Calculated properties

Ca2MgPd2 (Immm), (112) facet
functional: RPBE
remark: on (112), next to Pd
DFT-RPBE H2 dissociation barrier starting from the gas-phase molecule: 0.38 eV
DFT-RPBE transition state energy for dissociative chemisorption of H2: 0.38 eV

Pd4AgHg3 (P4/mmm), (112) facet
functional: RPBE
remark: on (112), next to Pd
DFT-RPBE H2 dissociation barrier starting from the gas-phase molecule: 0.28 eV
DFT-RPBE transition state energy for dissociative chemisorption of H2: 0.28 eV

Pd4InAl (Pmc21), (010) facet
functional: RPBE
remark: on (010), nearest to Pd
DFT-RPBE H2 dissociation barrier starting from the gas-phase molecule: 0.42 eV
DFT-RPBE transition state energy for dissociative chemisorption of H2: 0.42 eV

ScAu2Ga (Amm2), (001) facet
functional: RPBE
remark: on the first side of (001), next to Au and Ga
DFT-RPBE H2 dissociation barrier starting from the gas-phase molecule: 1.02 eV
DFT-RPBE transition state energy for dissociative chemisorption of H2: 1.02 eV